Simulation summary

PbGe3Se4 (space group Pm, monoclinic) (under biaxial strain of -1.5% in the (001) plane) was studied in B3LYP, where its theoretical band gap equals 1.45 eV.

Within DFT-PBE, CsNaAu2 (space group P4/mmm, tetragonal) is found to have a density ρ of 7.394 g/cm3, an average nearest-neighbor distance of 3.202 Å, a length of lattice vector a of 3.926 Å, a lattice parameter c of 8.013 Å and a mean Na-site bond distance (CN = 8) of 3.144 Å.

Within DFT-PBE, cubic PbTiO3 (space group Pm-3m, cubic) (remark: doubtful: the step to a band edge, which was taken from another method's bands, may not hold here) is found to have a theoretical Eg^dir of 1.611 eV.

Within PBE+D3(BJ), MgCu2Se2 (space group P-4m2, tetragonal) (remark: doubtful) is found to have a C44 of 5.35 GPa, a Poisson's ratio (Hill) of 0.417, a longitudinal sound velocity vl (polycrystalline) of 4.157 km s⁻¹, a transverse wave speed cT in a polycrystalline solid of 1.565 km s⁻¹ and a Debye temperature from elastic constants of 196.9 K.

Within DFT-PBE, SnGe2SiO8 (space group Pmmm, orthorhombic) (+2% [010] uniaxial strain) is found to have a harmonic mean of the directional hole effective masses of 1.572 m_e, a strain energy of 4.156 meV/atom and an axial stress under uniaxial loading (tensile positive) of 6.872 GPa.

HfPtS2Se2 (space group P2/m) was studied in rev-vdW-DF2, where its theoretical Eg^dir equals 0.618 eV.

Within DFT-PBE, a sheet of NiSnO2Cl2 (remark: doubtful) is found to have a vacuum work function of 4.74 eV.

Within PBE+U, Mn3FeSi2O8 (space group P2_1, monoclinic) is found to have a formation energy per atom of -2.52 eV/atom.

NaBiZr2O6 (space group P4/mmm, tetragonal) was studied in MACE-MPA-0+D3(BJ) (machine-learned potential), where its average volume per atom equals 14.2 Å^3/atom.

A sheet of HfZrSe4 was studied in DFT-HSE06 (remark: doubtful: the step to a band edge, which was taken from another method's bands, may not hold here), where its E_vac − E_CBM equals 4.91 eV.

Zr4SiC (space group Imma) was studied in DFT-PBEsol, where its average volume per atom equals 19.5 Å^3/atom.

Within DFT-r2SCAN, InScAl2N4 (space group P3m1) (on the lattice of InGaAl2N4) is found to have a conduction-band effective mass of 0.34 m_e.

When unstrained Ti2Ag (MoSi2 type (C11b), I4/mmm) is measured, a = 2.95 Å. Within DFT-PBEsol, Ti2Ag (space group I4/mmm, tetragonal) (under biaxial strain of +1% in the (001) plane) is found to have a length of lattice vector a of 2.928 Å, a lattice parameter c of 11.70 Å, a density ρ of 6.742 g/cm3, an average nearest-neighbor distance of 2.807 Å, a shortest bond length from Ag to its first coordination sphere of 2.881 Å and a maximum first-shell bond length around silver of 2.928 Å.

Within DFT-PBE, PbTiTa2Se8 (space group Cm, monoclinic) is found to have an average volume per atom of 28.1 Å^3/atom.

KNaI2 (space group R-3m, rhombohedral) (under biaxial strain of +3% in the (0001) plane) was studied in GW (G0W0 from PBE), where its theoretical band gap equals 5.73 eV.

Within DFT (LDA), W3Re (space group R-3m, rhombohedral) is found to have an average volume per atom of 15.1 Å^3/atom.

Within PW91, Cu3TeS3Cl (space group R3m, rhombohedral) (under biaxial strain of +0.5% in the (11-20) plane) (remark: doubtful) is found to have a harmonic mean of the directional hole effective masses of 0.944 m_e.

Within DFT-PBEsol, In3SbBi2 (space group Pmm2, orthorhombic) (under biaxial strain of +1% in the (001) plane) is found to have an average volume per atom of 28.9 Å^3/atom.

Within SevenNet-0 (machine-learned potential), Co3IrSiGe (space group Pm, monoclinic) is found to have an incompressibility of 167 GPa.

Ti5W3C4 (space group R3m, rhombohedral) was studied in DFT-PBEsol, where its length of lattice vector a equals 3.014 Å, its lattice parameter c equals 57.51 Å, its density ρ equals 9.238 g/cm3, its average nearest-neighbor distance equals 2.093 Å, its shortest bond length from Ti to its first coordination sphere equals 2.067 Å and its maximum first-shell bond length around titanium equals 2.102 Å.

Be2Ta (space group Fd-3m, cubic) (at 3 GPa) was studied in DFT-r2SCAN (remark: without LO-TO splitting), where its maximum zone-center phonon frequency (no LO-TO splitting) equals 671 cm^-1.

Within MACE-MPA-0 (machine-learned potential), AgCu3Au2Sn2 (space group Amm2) (remark: without LO-TO splitting) is found to have a maximum zone-center phonon frequency (no LO-TO splitting) of 163 cm^-1.

NbWCr2N2 (space group P4/nmm, tetragonal) (under biaxial strain of +1.5% in the (100) plane) was studied in DFT-PBE, where its average volume per atom equals 11.2 Å^3/atom.

Within DFT-PBEsol, Mg6WTeO12 (space group R-3, rhombohedral) is found to have a C33 of 209.8 GPa, a C44 of 76.20 GPa, a Poisson's ratio (Hill) of 0.284, a longitudinal sound velocity vl (polycrystalline) of 6.798 km s⁻¹, a transverse wave speed cT in a polycrystalline solid of 3.734 km s⁻¹ and a Debye temperature from elastic constants of 557.5 K.